monoclinic C2H2BF3IN [P21/c] by r2SCAN+rVV10 -> electrons per atom (filled shells, N 2p) 3.6, band centre from the valence band top (filled shells, N 2p) -5.73 eV, electrons per atom (filled shells, I 5p) 4.8, band centre from the valence band top (filled shells, I 5p) -1.06 eV, electrons per atom (filled shells, F 2p) 5.5, band centre from the valence band top (filled shells, F 2p) -4.92 eV
monoclinic NbI3 [C2/m] by r2SCAN+rVV10 -> electrons per atom (filled shells, Nb 4d) 4.0, band centre from the valence band top (filled shells, Nb 4d) -2.67 eV, electrons per atom (filled shells, I 5p) 5.2, band centre from the valence band top (filled shells, I 5p) -3.17 eV
LaBiRu2O7 [Imma] by r2SCAN -> electrons per atom (filled shells, Bi 6p) 1.3, band centre from the Fermi level (filled shells, Bi 6p) -5.20 eV, electrons per atom (filled shells, Ru 4d) 5.9, band centre from the Fermi level (filled shells, Ru 4d) -3.54 eV, electrons per atom (filled shells, O 2p) 4.8, band centre from the Fermi level (filled shells, O 2p) -4.41 eV
hexagonal LiMg4Os2H13 [P63/mmc] by r2SCAN -> electrons per atom (filled shells, Os 5d) 7.6, band centre from the valence band top (filled shells, Os 5d) -1.46 eV, electrons per atom (filled shells, H 1s) 1.4, band centre from the valence band top (filled shells, H 1s) -3.38 eV
trigonal Ba2AlSn2F11 [P32] by r2SCAN -> electrons per atom (filled shells, Ba 5p) 5.9, band centre from the valence band top (filled shells, Ba 5p) -10.81 eV, electrons per atom (filled shells, Al 3p) 0.5, band centre from the valence band top (filled shells, Al 3p) -4.95 eV, electrons per atom (filled shells, Sn 5s) 1.6, band centre from the valence band top (filled shells, Sn 5s) -2.95 eV
tetragonal CsRbBr2 [P4/mmm] by r2SCAN+rVV10 -> electrons per atom (filled shells, Cs 5p) 6.0, band centre from the valence band top (filled shells, Cs 5p) -6.77 eV, electrons per atom (filled shells, Rb 4p) 6.0, band centre from the valence band top (filled shells, Rb 4p) -9.29 eV, electrons per atom (filled shells, Br 4p) 5.8, band centre from the valence band top (filled shells, Br 4p) -0.65 eV
tetragonal CeEuCo4Si4 [P4/mmm] by r2SCAN -> electrons per atom (filled shells, Eu 4f) 6.7, band centre from the Fermi level (filled shells, Eu 4f) -0.50 eV, electrons per atom (filled shells, Co 3d) 8.0, band centre from the Fermi level (filled shells, Co 3d) -1.97 eV, electrons per atom (filled shells, Si 3p) 2.9, band centre from the Fermi level (filled shells, Si 3p) -3.32 eV
cubic TlAg3HfS4 [P-43m] by r2SCAN+rVV10 -> electrons per atom (filled shells, S 3p) 4.7, band centre from the valence band top (filled shells, S 3p) -2.74 eV
monoclinic TaNb3Mo [Cm] by r2SCAN -> electrons per atom (filled shells, Ta 5d) 3.9, band centre from the Fermi level (filled shells, Ta 5d) -1.88 eV, electrons per atom (filled shells, Nb 4d) 4.2, band centre from the Fermi level (filled shells, Nb 4d) -1.74 eV, electrons per atom (filled shells, Mo 4d) 5.2, band centre from the Fermi level (filled shells, Mo 4d) -1.98 eV
orthorhombic ZrPtAu [Cmcm] by r2SCAN -> electrons per atom (filled shells, Zr 4d) 3.0, band centre from the Fermi level (filled shells, Zr 4d) -3.08 eV, electrons per atom (filled shells, Pt 5d) 9.0, band centre from the Fermi level (filled shells, Pt 5d) -3.46 eV, electrons per atom (filled shells, Au 5d) 9.6, band centre from the Fermi level (filled shells, Au 5d) -5.15 eV
tetragonal CaMg4Au2 [P42/mnm] by r2SCAN -> electrons per atom (filled shells, Au 5d) 9.8, band centre from the Fermi level (filled shells, Au 5d) -5.07 eV
orthorhombic NbMnB3 [Cmcm] by r2SCAN -> electrons per atom (filled shells, Nb 4d) 4.1, band centre from the Fermi level (filled shells, Nb 4d) -4.62 eV, electrons per atom (filled shells, Mn 3d) 5.7, band centre from the Fermi level (filled shells, Mn 3d) -2.77 eV, electrons per atom (filled shells, B 2p) 2.5, band centre from the Fermi level (filled shells, B 2p) -5.71 eV